Relaxed structures from a DFT study of these cases:
- tricarbonyl(trimethylenemethane)ruthenium adsorbed on a full inhibitor layer of butanoic acid (bound by nPrCOOH → C4H7O2* + ½ H2; 6.3 per nm²) on bare Ru(0001)
- the reaction [C4H7O2]* + Ru(tmm)(CO)3 → [C4H7O2]Ru(tmm)(CO)2* + CO (Ru(tmm)(CO)3 = tricarbonyl(trimethylenemethane)ruthenium) at a full inhibitor layer of butanoic acid (bound by nPrCOOH → C4H7O2* + ½ H2; 6.3 per nm²) on bare Ru(0001)
- the reaction Ru(tmm)(CO)3 → Ru(tmm)(CO)2* + CO* (Ru(tmm)(CO)3 = tricarbonyl(trimethylenemethane)ruthenium) at a full inhibitor layer of butanoic acid (bound by nPrCOOH → C4H7O2* + ½ H2; 6.3 per nm²) on bare Ru(0001)
- the reaction Ru(tmm)(CO)3 → C7H5O3Ru* + H* (by C-H scission; Ru(tmm)(CO)3 = tricarbonyl(trimethylenemethane)ruthenium) at a full inhibitor layer of butanoic acid (bound by nPrCOOH → C4H7O2* + ½ H2; 6.3 per nm²) on bare Ru(0001)
- tricarbonyl(trimethylenemethane)ruthenium adsorbed on a full inhibitor layer of butanoic acid (bound by nPrCOOH → C4H7O2* + ½ H2; 6.3 per nm²), less one molecule per cell, on bare Ru(0001)
- the reaction Ru(tmm)(CO)3 → C7H5O3Ru* + H* (by C-H scission; Ru(tmm)(CO)3 = tricarbonyl(trimethylenemethane)ruthenium) at a full inhibitor layer of butanoic acid (bound by nPrCOOH → C4H7O2* + ½ H2; 6.3 per nm²), less one molecule per cell, on bare Ru(0001)
- the reaction [C4H7O2]* + Ru(tmm)(CO)3 → [C4H7O2]Ru(tmm)(CO)2* + CO (Ru(tmm)(CO)3 = tricarbonyl(trimethylenemethane)ruthenium) at a full inhibitor layer of butanoic acid (bound by nPrCOOH → C4H7O2* + ½ H2; 6.3 per nm²), less one molecule per cell, on bare Ru(0001)

They can include metastable forms and reference structures, such as a clean host or a free molecule. Learned potentials proposed many of the starting structures, and made any amorphous part.

A slab (C43H69O21Ru101), relaxed in r2SCAN+rVV10 with the first 50 atoms held:
234
Lattice="13.485 0 0 -6.7425 11.6784 0 0 0 32.5" pbc="T T F"
Ru 0 1.557 6
Ru 2.697 1.557 6
Ru 5.394 1.557 6
Ru 8.091 1.557 6
Ru 10.788 1.557 6
Ru -1.349 3.893 6
Ru 1.348 3.893 6
Ru 4.045 3.893 6
Ru 6.742 3.893 6
Ru 9.439 3.893 6
Ru -2.697 6.229 6
Ru 0 6.229 6
Ru 2.697 6.229 6
Ru 5.394 6.229 6
Ru 8.091 6.229 6
Ru -4.046 8.564 6
Ru -1.349 8.564 6
Ru 1.348 8.564 6
Ru 4.045 8.564 6
Ru 6.742 8.564 6
Ru -5.394 10.9 6
Ru -2.697 10.9 6
Ru 0 10.9 6
Ru 2.697 10.9 6
Ru 5.394 10.9 6
Ru 1.348 0.779 8.126
Ru 4.045 0.779 8.126
Ru 6.742 0.779 8.126
Ru 9.439 0.779 8.126
Ru 12.136 0.779 8.126
Ru 0 3.114 8.126
Ru 2.697 3.114 8.126
Ru 5.394 3.114 8.126
Ru 8.091 3.114 8.126
Ru 10.788 3.114 8.126
Ru -1.349 5.45 8.126
Ru 1.348 5.45 8.126
Ru 4.045 5.45 8.126
Ru 6.742 5.45 8.126
Ru 9.439 5.45 8.126
Ru -2.697 7.786 8.126
Ru 0 7.786 8.126
Ru 2.697 7.786 8.126
Ru 5.394 7.786 8.126
Ru 8.091 7.786 8.126
Ru -4.046 10.121 8.126
Ru -1.349 10.121 8.126
Ru 1.348 10.121 8.126
Ru 4.045 10.121 8.126
Ru 6.742 10.121 8.126
Ru 8.089 1.547 10.242
Ru -0.006 1.554 10.249
Ru 2.693 1.559 10.249
Ru 10.796 1.563 10.235
Ru 6.735 3.9 10.244
Ru 9.449 3.895 10.228
Ru -2.7 6.227 10.245
Ru 8.09 6.232 10.248
Ru -4.04 8.569 10.248
Ru 2.7 10.894 10.241
Ru 5.4 10.894 10.232
Ru 5.392 1.554 10.25
Ru -1.349 3.876 10.26
Ru 1.364 3.895 10.26
Ru 4.057 3.898 10.265
Ru 0.003 6.224 10.255
Ru 2.71 6.232 10.27
Ru 5.393 6.227 10.273
Ru -1.348 8.559 10.261
Ru 1.346 8.556 10.258
Ru 4.046 8.564 10.258
Ru 6.748 8.564 10.251
Ru -5.402 10.897 10.256
Ru -2.698 10.9 10.252
Ru 0.01 10.89 10.251
Ru 1.332 0.766 12.299
Ru 4.032 0.79 12.26
Ru 6.705 0.768 12.294
Ru 9.383 0.786 12.282
Ru 12.081 0.822 12.31
Ru 0.046 3.137 12.303
Ru 2.749 3.104 12.292
Ru 5.466 3.098 12.289
Ru 8.111 3.121 12.262
Ru 9.449 5.399 12.263
Ru -1.376 5.453 12.284
Ru 1.35 5.454 12.301
Ru 6.776 5.472 12.311
Ru -2.698 7.738 12.308
Ru 0.016 7.797 12.303
Ru 2.728 7.803 12.29
Ru 5.374 7.825 12.296
Ru 8.097 7.77 12.277
Ru -4.028 10.119 12.284
Ru -1.387 10.123 12.287
Ru 1.345 10.113 12.303
Ru 4.049 10.155 12.276
Ru 6.74 10.155 12.315
Ru 10.838 3.063 12.45
Ru 4.056 5.405 12.358
H 9.592 3.925 13.436
C 11.455 1.79 14.054
O 3.046 3.042 14.324
O 5.991 3.05 14.327
O 0.244 3.374 14.34
O -1.566 5.534 14.332
O 8.025 7.631 14.308
O 2.938 7.878 14.329
O 0.119 8.001 14.347
O -3.869 10.102 14.336
O 1.237 0.633 14.352
O 6.377 0.859 14.399
C 9.104 1.102 14.366
O 1.236 5.374 14.362
O 6.94 5.672 14.374
O -2.736 7.439 14.411
O 5.174 7.936 14.362
O 1.195 9.972 14.361
O -1.633 10.151 14.354
O 6.826 10.39 14.387
H 8.785 2.138 14.51
O 4.037 5.043 14.523
C 10.494 0.91 14.681
H -1.182 2.092 14.664
H 8.435 0.375 14.806
C 6.371 2.005 14.933
C 0.666 4.404 14.935
C -2.279 6.388 14.939
C 7.442 6.696 14.923
C 4.05 7.797 14.925
C 0.621 9.002 14.933
C -2.756 10.129 14.931
C 3.607 3.963 15.006
C -6.103 11.374 14.956
H 3.307 10.712 15.532
H 5.065 11.107 15.544
C 4.062 11.501 15.558
H 8.087 3.907 16.179
H 9.869 5.427 16.189
H 4.824 0.527 16.314
C -2.674 5.977 16.331
H 3.088 0.555 16.398
H 1.179 1.83 16.379
C 6.872 2.157 16.359
H 6.395 4.228 16.36
C 0.502 4.434 16.426
H 3.12 6.787 16.434
C 7.391 6.821 16.42
C 3.991 7.431 16.366
H 6.47 8.734 16.398
H 8.188 8.788 16.424
C 0.551 8.993 16.429
C -2.781 10.263 16.419
H 7.743 1.505 16.479
H 4.644 2.92 16.475
C 3.752 3.544 16.465
C -6.17 11.479 16.464
H -0.532 1.618 16.61
H 2.938 2.841 16.648
H -0.249 6.419 16.585
H 4.861 6.819 16.571
C 7.196 3.593 16.735
H -0.423 3.91 16.663
H -1.974 5.217 16.654
H 1.458 6.308 16.743
H -0.37 8.475 16.695
C 3.972 0.06 16.806
H 6.548 6.242 16.791
H 8.276 6.327 16.826
H 1.353 8.335 16.771
H -3.675 9.783 16.813
H -1.914 9.767 16.847
H 6.499 10.863 16.836
H -0.131 11.001 16.758
C 0.444 1.243 16.928
H 1.293 3.822 16.861
C 7.337 8.269 16.867
H -5.254 11.035 16.859
H 6.123 1.744 17.043
C 0.534 5.815 17.037
H 1.592 10.81 16.957
H -3.581 7.772 17.077
H 3.109 9.241 17.152
C 0.625 10.321 17.154
C -2.834 7.047 17.394
C 3.888 8.527 17.411
H 4.814 9.098 17.441
Ru 10.148 0.7 17.541
C 10.665 2.485 17.515
H 4.767 5.109 17.542
H 3.028 5.266 17.528
H -1.896 7.598 17.493
C 3.836 4.545 17.604
O 11.199 3.444 17.913
C 7.4 3.794 18.231
C 4.057 0.216 18.315
C 0.595 1.429 18.428
C 7.312 8.427 18.377
H 7.273 4.843 18.51
C 0.393 5.773 18.55
H 3.95 1.255 18.621
H 8.396 3.492 18.55
C 4.354 11.188 18.62
H 0.436 2.474 18.704
H 9.333 5.929 18.72
H 7.221 9.475 18.67
C 0.461 10.095 18.651
H -1.73 11.528 18.692
H 1.59 1.138 18.767
H 6.684 3.213 18.816
H -0.47 5.174 18.843
C -3.197 6.457 18.752
H 2.634 7.404 18.779
C 3.601 7.914 18.777
H 6.465 7.9 18.822
H 8.218 8.029 18.835
H -3.473 11.321 18.811
H -0.459 9.541 18.863
H -0.13 0.837 18.984
C 3.748 3.875 18.968
H 1.271 5.32 19.018
H 0.269 6.773 18.973
H 4.358 7.172 19.042
H 1.294 9.508 19.045
C 9.186 1.083 19.092
H 4.578 3.188 19.139
H 2.818 3.31 19.072
H -2.451 5.737 19.082
H 0.423 11.028 19.21
O 5.044 10.748 19.444
H -3.271 7.239 19.51
H 3.591 8.67 19.561
H 3.775 4.622 19.764
O 8.579 1.27 20.054

A slab (C36H63O18Ru100), relaxed in r2SCAN+rVV10 with the first 50 atoms held:
217
Lattice="13.485 0 0 -6.7425 11.6784 0 0 0 27.5" pbc="T T F"
Ru 0 1.557 6
Ru 2.697 1.557 6
Ru 5.394 1.557 6
Ru 8.091 1.557 6
Ru 10.788 1.557 6
Ru -1.349 3.893 6
Ru 1.348 3.893 6
Ru 4.045 3.893 6
Ru 6.742 3.893 6
Ru 9.439 3.893 6
Ru -2.697 6.229 6
Ru 0 6.229 6
Ru 2.697 6.229 6
Ru 5.394 6.229 6
Ru 8.091 6.229 6
Ru -4.046 8.564 6
Ru -1.349 8.564 6
Ru 1.348 8.564 6
Ru 4.045 8.564 6
Ru 6.742 8.564 6
Ru -5.394 10.9 6
Ru -2.697 10.9 6
Ru 0 10.9 6
Ru 2.697 10.9 6
Ru 5.394 10.9 6
Ru 1.348 0.779 8.126
Ru 4.045 0.779 8.126
Ru 6.742 0.779 8.126
Ru 9.439 0.779 8.126
Ru 12.136 0.779 8.126
Ru 0 3.114 8.126
Ru 2.697 3.114 8.126
Ru 5.394 3.114 8.126
Ru 8.091 3.114 8.126
Ru 10.788 3.114 8.126
Ru -1.349 5.45 8.126
Ru 1.348 5.45 8.126
Ru 4.045 5.45 8.126
Ru 6.742 5.45 8.126
Ru 9.439 5.45 8.126
Ru -2.697 7.786 8.126
Ru 0 7.786 8.126
Ru 2.697 7.786 8.126
Ru 5.394 7.786 8.126
Ru 8.091 7.786 8.126
Ru -4.046 10.121 8.126
Ru -1.349 10.121 8.126
Ru 1.348 10.121 8.126
Ru 4.045 10.121 8.126
Ru 6.742 10.121 8.126
Ru -0.001 1.558 10.245
Ru 2.693 1.558 10.248
Ru 8.091 1.555 10.237
Ru 6.737 3.894 10.246
Ru 9.443 3.889 10.248
Ru 2.697 10.902 10.245
Ru 5.395 1.553 10.254
Ru 10.783 1.56 10.26
Ru -1.341 3.885 10.251
Ru 1.352 3.885 10.263
Ru 4.055 3.892 10.27
Ru -2.699 6.232 10.251
Ru -0.002 6.229 10.257
Ru 2.704 6.226 10.264
Ru 5.395 6.223 10.269
Ru 8.086 6.226 10.255
Ru -4.045 8.57 10.255
Ru -1.349 8.561 10.271
Ru 1.35 8.558 10.264
Ru 4.041 8.562 10.25
Ru 6.741 8.566 10.258
Ru -5.403 10.898 10.259
Ru -2.699 10.9 10.256
Ru 0.011 10.889 10.253
Ru 5.391 10.896 10.255
Ru 1.332 0.773 12.301
Ru 4.037 0.787 12.26
Ru 6.76 0.771 12.28
Ru 9.47 0.806 12.288
Ru 12.077 0.792 12.27
Ru -0.002 3.117 12.322
Ru 2.735 3.097 12.3
Ru 5.465 3.078 12.312
Ru 8.152 3.127 12.261
Ru 10.775 3.096 12.286
Ru 1.326 5.436 12.296
Ru 4.051 5.405 12.329
Ru 9.434 5.411 12.255
Ru -1.394 5.452 12.287
Ru 6.782 5.457 12.329
Ru -2.705 7.755 12.321
Ru 0.015 7.807 12.318
Ru 2.722 7.774 12.303
Ru 5.361 7.809 12.303
Ru 8.086 7.773 12.284
Ru -4.036 10.126 12.292
Ru -1.387 10.144 12.301
Ru 1.359 10.114 12.303
Ru 4.036 10.172 12.275
Ru 6.721 10.154 12.31
O 6.896 0.915 14.341
O 1.156 5.3 14.339
O -1.718 5.479 14.343
O 7.996 7.673 14.325
O 1.161 0.676 14.365
O 5.997 2.965 14.39
O 3.013 3.097 14.355
O 0.055 3.343 14.39
O 4.036 5.097 14.417
O 6.961 5.685 14.416
O -2.737 7.471 14.442
O 2.905 7.77 14.371
O 5.142 7.911 14.379
O 0.09 8.057 14.381
O 1.222 9.998 14.357
O -3.896 10.143 14.354
O -1.661 10.313 14.387
O 6.681 10.471 14.386
C 6.648 2.015 14.911
C 0.546 4.369 14.938
C 7.414 6.741 14.945
C 4.014 7.929 14.95
C 0.602 9.066 14.943
C -2.793 10.276 14.95
C 3.603 4.045 14.958
C -2.353 6.389 14.957
C -6.238 11.451 14.953
H 4.748 10.263 15.807
H 3.011 10.197 15.851
H 8.22 4.021 16.061
H 2.974 0.79 16.166
H 4.713 0.828 16.225
C 7.2 2.159 16.31
H 9.744 5.561 16.265
H 6.581 8.917 16.333
H 8.097 1.536 16.355
H -0.661 1.774 16.4
C 3.826 3.82 16.432
C 0.436 4.509 16.435
C -2.753 6.028 16.37
C 7.292 6.918 16.439
C 3.973 8.352 16.389
C 0.476 9.157 16.441
C 3.906 9.885 16.392
C -2.852 10.534 16.428
H 4.735 3.214 16.49
H 1.438 6.387 16.462
H -0.273 6.521 16.491
H 8.288 8.802 16.474
H -0.229 11.169 16.528
C -6.372 11.577 16.451
H 1.062 1.905 16.57
C 3.837 0.364 16.686
H 6.608 4.188 16.682
H -2.096 5.228 16.709
H -0.453 8.655 16.709
H 3.025 3.178 16.801
C 7.506 3.574 16.758
H -0.494 4.036 16.753
H 4.753 5.686 16.798
H 6.358 6.455 16.756
H -3.745 10.062 16.837
H 1.473 11.024 16.807
H 6.285 10.957 16.784
C 0.199 1.334 16.914
H 1.234 3.913 16.885
C 0.547 5.944 16.91
H 8.081 6.337 16.924
H 3.098 7.923 16.877
H 4.861 8.009 16.915
C 7.363 8.374 16.861
H 1.273 8.546 16.872
H -1.984 10.099 16.918
H -5.469 11.148 16.895
H 6.486 1.699 17.005
C 0.517 10.554 17.03
H -3.537 7.897 17.071
H 3.072 5.658 17.227
C 3.988 5.07 17.267
C -2.808 7.153 17.389
H -1.842 7.662 17.412
C 3.919 10.455 17.801
H 3.824 11.544 17.787
C 3.791 0.661 18.177
H 9.045 3.118 18.222
C 8.052 3.573 18.178
H 4.846 10.205 18.323
C 0.033 1.444 18.422
H 3.662 1.725 18.378
C 0.573 6.048 18.426
C 7.252 8.554 18.367
H 3.093 10.058 18.395
C 0.287 10.518 18.535
H 8.128 4.581 18.586
H 7.283 9.609 18.648
H 2.962 0.129 18.652
H 4.709 0.336 18.671
H -0.056 2.488 18.735
C 4.345 4.76 18.712
H 12.624 0.918 18.762
H 7.401 3.001 18.846
H 5.277 4.193 18.774
H 1.46 5.561 18.842
H 9.362 6.209 18.84
C -3.126 6.647 18.789
H 0.576 7.089 18.76
H 6.314 8.141 18.751
H -0.693 10.1 18.781
H 0.888 1.015 18.95
H -0.297 5.562 18.873
H 8.064 8.051 18.892
H 1.032 9.894 19.035
H 0.345 11.516 18.976
H -2.419 5.876 19.099
H 3.564 4.164 19.192
H 4.468 5.673 19.298
H -3.081 7.455 19.521
